Computed values

wz-AlN:Ca,Si with 8.33% Ca and 8.33% Si as percentages of all cation sites ((0001) thin film under +3% biaxial strain, one quasirandom Al₄₀Ca₄Si₄N₄₈ supercell) was studied in r2SCAN meta-GGA (remark: not checked against measurements), where its basal-plane static dielectric constant at fixed strain equals 9.17 and its clamped static relative permittivity along the c axis equals 10.50.